Computed values

Compound	Space group	System	Theory	Remark	Energy of substitution [eV]
HfZrS4	P2/m	Cl substituting for S (next to 1 Hf and 2 Zr), under +2% of biaxial strain in the (100) plane ({0001} on the underlying hexagonal axes), 1 in 16	PBE+D3(BJ)	-	-0.22
Ag3 Au1 Cu8 Sn4	Cm, no. 8	Li(Ag) (next to 1 Ag, 7 Cu and 4 Sn), 1 out of 6	PET-OMat-S (machine-learned potential)	-	-0.83
Pt1 S1 Se3 Sn1	P3m1, no. 156	As(Se) (site 1 of 3), 1 out of 12	DFT-LDA	doubtful: it includes the strain energy of another functional's geometry	0.38
Br1 I1 Mg1	-	Te(I) in a sheet, 1 out of 12	SevenNet-0 (machine-learned potential)	-	1.44
tetragonal PbTiO₃	-	Ba(Pb), 1 out of 6	PET-OMat-S+D3(BJ) (machine-learned potential)	-	-3.97
tetragonal BaSnF₄	-	Ga(Sn), 1 out of 4	PBE+D3(BJ)	-	1.11
Hf1 Nb1 S6 Sn1	P3m1, no. 156	Zr(Hf), 1 out of 4	r2SCAN+D3(BJ)	-	0.07
Al2 As1 P1	R3m, no. 160	Bi(As), 1 out of 13	MACE-MPA-0+D3(BJ) (machine-learned potential)	-	1.78
Al5 As1 In2 Sb6	P1, no. 1	Pb(Al) (site 4 of 5), 1 out of 10	r2SCAN+SOC	doubtful: it includes the strain energy of another functional's geometry	1.33
Al3 As1 P2	P3m1, no. 156	Te(As), 1 out of 4	GGA-PBEsol	doubtful: it includes the strain energy of another functional's geometry	1.06
Ti2PtPdSi2	Pmn21	As substituting for Si (next to 1 Pd, 3 Pt and 5 Ti), 1 in 8	GGA-PBE	-	0.68
C1 Ge3 Si4	R3m, no. 160	Co(Si) (next to 1 C), 1 out of 16	GGA-PBEsol	-	0.93